Computed values

Crystal; Space group; System; Functional; Remark; Result
ordered GaP0.5As0.5; P3m1, trigonal; As_i×, 36-site supercell; PBEsol; -; calculated E_LUMO − E_HOMO 0.000 eV
aluminum monoxycarbide; P-6m2, hexagonal; P_C, 1/8 substitution; PBE0; -; "calculated E_LUMO − E_HOMO 1.354 eV; M_tot per cell 1 μ_B; maximum atom-resolved spin moment 0.033 μ_B"
ordered Sn0.3Ge0.3Si0.4; Cm, monoclinic; V_Ge× (next to 1 Ge and 3 Sn), 30-site supercell; r2SCAN; -; calculated E_LUMO − E_HOMO 0.000 eV
half-Heusler lanthanum platinum bismuthide; -; -; PBEsol; -; calculated E_LUMO − E_HOMO 0.000 eV
InAlS3; R-3; Hg substituting for Al, 1 in 6; PBEsol; -; calculated E_LUMO − E_HOMO 0.000 eV
gallium arsenide; -; Cd_Ga, 1/16 substitution; PBE; -; calculated E_LUMO − E_HOMO 0.000 eV
SnPb4Se5; C2/m, monoclinic; V_Pb× (site 2 of 2), 30-site supercell; LDA; -; "calculated E_LUMO − E_HOMO 0.000 eV; calculated widest gap in the density of states around E_F 0.257 eV"
tungsten disulfide; P63/mmc, hexagonal; Ga_W, 12.5% Ga substitution; HSE06; -; calculated E_LUMO − E_HOMO 0.000 eV
ordered Sn0.3Si0.7; Cm, monoclinic; V_Sn× (site 1 of 3), 30-site supercell; HSE06; doubtful: the moment doesn't fit the electron count, so bands are partly filled on this k-mesh; "calculated E_LUMO − E_HOMO 0.000 eV; M_tot per cell 1 μ_B; maximum atom-resolved spin moment 0.159 μ_B"
NiRuSi2; P21, monoclinic; Ir_Ru, 12.5% Ir substitution; r2SCAN; -; calculated E_LUMO − E_HOMO 0.000 eV
marcasite-type osmium diantimonide; -; Ta_Os, 1/8 substitution; PBEsol; doubtful: the moment doesn't fit the electron count, so bands are partly filled on this k-mesh; calculated E_LUMO − E_HOMO 0.000 eV
CuAu-ordered copper indium diselenide; -; Cu_i×, 32-site supercell; r2SCAN; -; calculated E_LUMO − E_HOMO 0.000 eV
Pb4SnS5; Immm; neutral Pb vacancy (site 2 of 2), 30-atom cell; LDA; -; calculated E_LUMO − E_HOMO 0.102 eV
ordered W0.5Mo0.5Si2; P2, monoclinic; -; optB88-vdW; -; calculated E_LUMO − E_HOMO 0.000 eV
MoWS2Te2; P3m1, trigonal; Br_S (next to 3 Mo), 1/8 substitution; LDA; -; calculated E_LUMO − E_HOMO 0.000 eV
In2Ga3Sb5; Cm; neutral In vacancy (site 2 of 2), 30-atom cell; PBE; doubtful: the moment doesn't fit the electron count, so bands are partly filled on this k-mesh; calculated E_LUMO − E_HOMO 0.000 eV
Sn4Pb2S3Se3; Pm, monoclinic; Sn_Pb× (next to 4 S and 2 Se), 24-site supercell; HSE06@PBE; doubtful: the k-points may have missed a band edge, or a crossing of bands; calculated E_LUMO − E_HOMO 0.000 eV
AlGa2In2P5; Cm, monoclinic; Ru_Ga (site 1 of 2), 1/6 substitution; PBEsol; -; calculated E_LUMO − E_HOMO 0.000 eV
GaAlAs2; P3m1; Pb substituting for Al (site 3 of 3), 1 in 12; PBEsol; doubtful: the moment doesn't fit the electron count, so bands are partly filled on this k-mesh; calculated E_LUMO − E_HOMO 0.000 eV
GeSi2; Cm, monoclinic; As_Ge (site 4 of 4), 1/12 substitution; LDA; -; calculated E_LUMO − E_HOMO 0.000 eV
TaNbP2; Cm; Ti substituting for Ta (site 2 of 2), 25% Ti; PBE; -; calculated E_LUMO − E_HOMO 0.000 eV
YNiSb; F-43m; neutral Ni-on-Sb antisite, 24-atom cell; r2SCAN; -; calculated E_LUMO − E_HOMO 0.000 eV
NbTa2N3; R32, rhombohedral; -; HSE06; -; calculated E_LUMO − E_HOMO 0.000 eV
Cd2Sb2Te5; P-3m1, trigonal; Te_i×, 36-site supercell; PBE+D3(BJ); -; calculated E_LUMO − E_HOMO 0.000 eV
RuCuAl; F-43m; -; AM05; -; calculated E_LUMO − E_HOMO 0.000 eV
WMoSeTe3; Cm; neutral Se-on-W antisite (next to 3 Se and 3 Te), 24-atom cell; rev-vdW-DF2; -; calculated E_LUMO − E_HOMO 0.000 eV
WPCl; -; P_Cl× in a sheet, 36-site supercell; HSE06; -; "calculated E_LUMO − E_HOMO 0.529 eV; maximum atom-resolved spin moment 0.193 μ_B"
ZnHg2STe2; Imm2, orthorhombic; Te_S×, 30-site supercell; LDA; -; calculated E_LUMO − E_HOMO 0.000 eV
SnSi2CGe2; P3m1, trigonal; N_C, 1/4 substitution; r2SCAN+D3(BJ); -; calculated E_LUMO − E_HOMO 0.000 eV
ordered Ge0.25Si0.75; P3m1, trigonal; P_Si (next to 1 Ge and 3 Si), 1/27 substitution; PBEsol; -; calculated E_LUMO − E_HOMO 0.000 eV
WTiBi2O8; C2, monoclinic; N_O (site 4 of 4), 6.25% N substitution; SCAN; -; calculated E_LUMO − E_HOMO 1.432 eV
Al6SbAs5; P31m, trigonal; V_As× (site 2 of 2), 36-site supercell; HSE06; -; "calculated E_LUMO − E_HOMO 0.000 eV; maximum atom-resolved spin moment 0.111 μ_B"